Computed values

V2Rh3Pt4 (space group C2/m)
functional: r2SCAN meta-GGA
computed electronic band gap E_g with SOC included: 0.00 eV

Tl2MnBr5 (space group P4/mmm)
functional: r2SCAN+U+rVV10
computed electronic band gap E_g with SOC included: 0.00 eV

Pd8Sb2S (space group C2/m)
functional: HSE06 hybrid DFT
computed electronic band gap E_g with SOC included: 0.00 eV

GaHfTa2N2 (space group P63/mmc)
functional: HSE06 hybrid DFT
computed electronic band gap E_g with SOC included: 0.00 eV